Simulation summary

We ran HSE06 on As at a substitutional site next to an interstitial O atom (As_Ge–Oᵢ) in diamond-cubic Ge in Fd3̄m, no. 227 (remark: shallow levels aren't counted) and found that its charge state with the lowest formation energy at every EF in the gap is 1 e.
When Ga on Zn's site next to Mg on Zn's site in wurtzite ZnO in P63mc is calculated with HSE06 (remark: shallow levels aren't counted), the charge state with the lowest formation energy at every EF in the gap is 1 e.
We ran HSE06 on Mg on Ga's site next to interstitial Li in zinc-blende GaAs in F-43m (remark: shallow levels aren't counted) and found that its charge state with the lowest formation energy at every EF in the gap is 0 e.
We ran HSE06 on Be on Ga's site next to interstitial Ga in β-Ga2O3 in C2/m (remark: Be_Ga–Ga_i(+2) has rearranged away from the named sites; shallow levels aren't counted) and found that its charge state with the lowest formation energy at every EF in the gap is 2 e.